MgSnO₂ [I4mm] (+1% biaxial strain in the (100) plane, other dimensions held) was studied in HSE06+D3, where its theoretical energy gap equals 2.9 eV.